Simulation summary

MACE-MPA-0 (machine-learned potential) predicts that Au8Zn2In in C2/m has a Hill-averaged shear modulus GH of 15.87 GPa, a modulus of elasticity (Hill average) of 45.41 GPa, a Hill-averaged Poisson ratio of 0.430, a longitudinal acoustic velocity (polycrystalline average) of 2.906 km/s, a transverse sound velocity vt of the polycrystalline aggregate of 1.016 km/s and an elastic-constant Debye temperature TD of 131.5 K. PET-OMAD-S (machine-learned potential) gives tetragonal Sc5SiTe4 in I4/m a B0 of 69 GPa. HSE12s predicts that rhombohedral La4Te3 in R-3m has a density of states N(E) averaged over approximately EF ± 0.2 eV of 0.605 states/eV per atom. PBEsol gives rhombohedral ordered Mg0.8Zn0.2S in R3m a B0 of 62 GPa. WC predicts that hexagonal Ti2AgAl3 in P63/mmc has a density of states N(E) averaged over approximately EF ± 0.4 eV of 0.814 states/eV per atom, a spin polarization around the Fermi energy of -10.05 % and a maximum site-projected spin moment of 0.363 μ_B. LDA gives tetragonal Au3Cd in I4/mmm (-1% uniaxial strain parallel to [110]) a theoretical band gap of 0.00 eV. PBEsol predicts that rhombohedral TaNbCN in R-3m (+1.2% uniaxial strain parallel to [0001]) has a density of states N(E) averaged over approximately EF ± 0.2 eV of 0.293 states/eV per atom, an energy difference ΔE with respect to the unstrained lattice of 1.804 meV per atom and a uniaxial normal stress (compression negative) of 4.697 GPa. PBEsol gives tetragonal NdAgIn3 in I4mm a V/N of 24.7 Å³ per atom.